[DFT (LDA)] polar orthorhombic HfO₂ (space group Pca2₁), (101) film, +3% biaxial strain, single domain, axis 1 = long axis, axis 3 ∥ P (fluorite reference) (remark: not checked against measurements): second-order elastic constant C44 = 82 GPa, second-order elastic constant C55 = 66 GPa, second-order elastic constant C66 = 115 GPa
[LAK on r2SCAN geometries] a-InGaZnO₄ (cooling rate 270 K/ps), Zn atom (bonded to 4 O; 2.68 Å from the defect) at interstitial H (charge +1; as a hydroxyl; nearest metals Zn at 2.2 Å, Ga at 2.4 Å, Zn at 2.6 Å, Zn at 2.7 Å and In at 2.7 Å) (remark: such values missed their lab check; a learned potential made the glass): ⁶⁷Zn C_Q = 23.4 MHz
[rev-vdW-DF2] an adlayer of Cp on Si-terminated hexagonal MoSi2(10-11), 1.78 nm² cell (remark: not checked against measurements; the surface itself rearranges): E_form per adsorbate (mean, 2.2 nm⁻², reference states CH₄(g), H₂(g)) = 5.48 eV, E_form per adsorbate (mean, 2.8 nm⁻², reference states CH₄(g), H₂(g)) = 5.56 eV, E_form per adsorbate (mean, 3.4 nm⁻², reference states CH₄(g), H₂(g)) = 5.58 eV, E_form per adsorbate (mean, 3.9 nm⁻², reference states CH₄(g), H₂(g)) = 5.66 eV, E_form per adsorbate (mean, 4.5 nm⁻², reference states CH₄(g), H₂(g)) = 5.75 eV, E_form per adsorbate (mean, 5.6 nm⁻², reference states CH₄(g), H₂(g)) = 6.22 eV
[ωB97M-V//ωB97X-D3(BJ)] the gas-phase dissociation InH(NH3)⁻ (in loosely held pieces) → In(NH3)⁻ (as loosely held pieces) + H (remark: not checked against measurements): fragmentation energy at 0 K = 2.53 eV
[transition-state theory on rev-vdW-DF2//r2SCAN+rVV10] amorphous SiO₂ with 4.1×10¹⁴ OH/cm², reaction O-[C3H9Si]* + Hf(NO3)4 → O-Hf(NO3)3* + [C3H9Si]NO3 at a full inhibitor layer of (dimethylamino)trimethylsilane (bound by SiMe3(NMe2) + H* → SiC3H9* + C2H7N; 2.8 per nm²), cell footprint 1.45 nm², gas pressure set to 10 Pa (remark: not checked against measurements; one patch of a glass that a learned potential made; the slab has a lower form; with estimated vibrations): log10 of the net rate per site in s⁻¹ at 150 °C, for this reaction in the absence of competing ones = -21.7, log10 of the net rate per site in s⁻¹ at 250 °C, for this reaction in the absence of competing ones = -18.0, log10 of the net rate per site in s⁻¹ at 350 °C, for this reaction in the absence of competing ones = -15.5
[DD-PBE0 on HSE06 geometries] beta-Si3N4 (space group P63/m), Cr on Si's site, charge -2, spin 2, about Cs symmetry, nucleus: Si with 4 N at 1.64 to 1.76 Å, 3.08 Å from the atom with the most spin, mean of 2 alike: atomic spin population (Voronoi partitioning) = 0.019 electrons
[r2SCAN ΔSCF on r2SCAN+rVV10 geometries] hydroxylated rutile SnO2(110), with 4.7 terminal OH and 4.7 bridging OH per nm², surface O atom (bonded to H and Sn, and to Hf of the adsorbate; 0.1 Å above the adsorbate-free surface's top heavy atom) beside the adsorbed product of the step O-H* + HfCl4 → O-HfCl3* + HCl, coverage 0.78 per nm² (remark: its lab check passed, but had no case like this; the product may have lower forms): O 1s binding energy (referenced to the vacuum level of the adsorbate-free surface, calibrated to one measured line) = 537.41 eV, O 1s relative binding energy (substrate line set to zero) = 1.41 eV, initial-state O 1s chemical shift referenced to the substrate signal = 0.42 eV, O 1s XPS shift due to final-state effects, measured from the substrate's own peak = 0.99 eV
[optB88-vdW//rev-vdW-DF2] the reaction acac* + N2H4* → Hacac* + NH2NH* on Ni(111), Hacac: acetylacetone (enol), acac: acetylacetonate (remark: the same calculation in rev-vdW-DF2 missed its lab check): Ea relative to separately adsorbed reactants = 0.42 eV
[harmonic transition-state theory on r2SCAN+rVV10//rev-vdW-DF2] surface reaction IrCl₃(ads) + BH₂(ads) → IrCl₂(ads) + BH₂Cl(ads) on Ir(111) (remark: the same calculation in rev-vdW-DF2 missed its lab check on barriers; only an estimate, as no saddle converged; further bonds break past the saddle): log10 of the forward reaction rate per site in s⁻¹ at unit coverages and 200 °C = 5.7, log10 of the forward reaction rate per site in s⁻¹ at unit coverages and 300 °C = 7.0, log10 of the forward reaction rate per site in s⁻¹ at unit coverages and 400 °C = 7.9
[r2SCAN ΔSCF] a-InGaZnO (In:Ga:Zn = 1:3:2), Ga atom (with a share of the trapped electrons; neighbours O at 1.85, 1.89 and 1.95 Å; nearest metal Ga at 2.54 Å; 2.38 Å from the defect) at interstitial H (charge -1; as a hydroxyl; nearest metals Ga at 2.4 Å, In at 2.7 Å, In at 2.8 Å, Ga at 3.1 Å and Zn at 3.4 Å) (remark: not checked against measurements; a learned potential made the glass; metals trap two of the electrons, and in HSE06 such forms are almost never as stable as charge +1; without the cell's charged background, about 0.2 eV higher per unit of positive charge): Ga 2p core-level binding energy shift relative to the Ga average in the defect-free film = -0.51 eV
[HISS] an O vacancy holding one H in amorphous In-Ga-Zn oxide (In:Ga:Zn = 1:1:2), Fermi level at the conduction band minimum, against ½O2 and ½H2 (remark: a learned potential made the glass; not checked against measurements): standard deviation of the defect formation energy across sites (q = +1) = 0.38 eV
[CCSD(T)//ωB97X-D3(BJ)] reaction TaBr₅(g) + SiH₄(g) → Ta(SiH₃)Br₄(g) + HBr(g) (remark: not checked against measurements): ΔH_rxn at 298 K = 113.0 kJ mol⁻¹